Within PBEsol ΔSCF on r2SCAN+rVV10 geometries, an In atom (in C10H14InO4; bonded to 4 O, and to 2 O of the surface) of the adsorbed product of the step O-H* + In(acac)3 → O-In(acac)2* + Hacac on a-InGaZnO₄ functionalized with OH at 6.9 groups/nm² (surface coverage 0.86 nm⁻²) (remark: not checked against measurements; one small patch, and a learned potential made the glass; the surface is metastable, as it has a lower form; the product may have lower forms) is found to have a core-level In 3d5/2 binding-energy shift (relative to In bonded to 6 O in gaseous In(acac)3) of -0.36 eV.